Calculated properties

| Crystal | Space group | System | Theory | Remark | Result | experiment |
|---|---|---|---|---|---|---|
| SnSSe | Cm | P replacing Se (site 4 of 4), 1 in every 8 substituted | rev-vdW-DF2 | doubtful: it includes the strain energy of another functional's geometry | energy of substitution 1.72 eV | - |
| Pt2S2SeTe | P3m1 | P replacing Se, 1 in every 4 substituted | r²SCAN+rVV10 | doubtful: it includes the strain energy of another functional's geometry | energy of substitution 0.25 eV | - |
| Ga2BAs3 | P3m1 | (11-20)-oriented surface, d_slab = 5.8 Å | r2SCAN meta-GGA | - | E_vac − E_VBM 5.24 eV | - |
| TaMoN2 | P-3m1 | (10-10) surface, 9.9 Å film | DFT (PBE) | doubtful: it includes the strain energy of another functional's geometry | surface energy σ 2.02 J/m2 | - |
| HfPtSSe3 | Cm | 2D slab, 2 monolayers | DFT (PBEsol) | doubtful | E_vac − E_VBM 5.31 eV | - |
| Al2S3 | R-3c | (10-10)-oriented surface, d_slab = 5.2 Å | PW91 | doubtful: it includes the strain energy of another functional's geometry | surface energy σ 0.21 J/m2 | - |
| orthorhombic LaLuO3 | - | (100)-oriented surface, d_slab = 8.8 Å | DFT-LDA | - | E_vac − E_VBM 5.67 eV | - |
| rocksalt AgCl | Fm-3m | (001)-oriented surface, d_slab = 10.9 Å | r2SCAN meta-GGA | - | E_vac − E_VBM 5.60 eV | AgCl (Fm-3m): ionisation energy = 7.55 eV (UPS) |
| BaSn3 | P63/mmc | - | PBE+D3(BJ) | - | ΔEf -0.50 eV/atom | formation enthalpy = -194.6 kJ/mol |
| BaLa2ZrO6 | P21/c | (001)-oriented surface, d_slab = 9.0 Å | DFT (PBE) | - | E_vac − E_VBM 4.01 eV | - |
| W3Mo2 | Fmmm | (010) surface, 6.8 Å film | DFT (PBEsol) | doubtful: it includes the strain energy of another functional's geometry | surface energy σ 3.61 J/m2 | - |
| Ti2GeSi3 | P2/c | (010)-oriented surface, d_slab = 8.3 Å | r2SCAN meta-GGA | doubtful: it includes the strain energy of another functional's geometry | surface energy σ 1.47 J/m2 | - |